Calculated properties

When Ag$_{2}$CaGeS$_{4}$ (space group I222) is calculated with r²SCAN+D3(BJ), the formation energy per atom is -0.88 eV/atom.
We ran LDA on Cu$_{5}$NiIr (space group Cm) (remark: doubtful: it includes the strain energy of another functional's geometry) and found that its formation energy per atom is 0.09 eV/atom.